Formula  Symmetry  System  Theory  Remark  Result
TiAl2  P63/mmc  (10-10) surface, 13.2 Å film  r2SCAN+rVV10  -  mean density of states in a window of roughly ±0.2 eV centred on E_F 0.536 states/eV per atom
scandium rhodium aluminum silicide Sc3RhAl3Si2  No. 189  (10-10) surface plane, 22.8 Å film  HSE06 hybrid DFT  -  mean density of states in a window of roughly ±0.2 eV centred on E_F 0.268 states/eV per atom
Th-Cd compound ThCd2  No. 191  (11-20) surface plane, 7.5 Å film  HISS  doubtful  mean density of states in a window of roughly ±0.2 eV centred on E_F 0.891 states/eV per atom
zirconium titanium nitride Zr5TiN6  No. 164  neutral N self-interstitial (N_{i}), 36-atom cell, from the pure elements  mBEEF  doubtful: it includes the strain energy of another functional's geometry  formation enthalpy 2.82 eV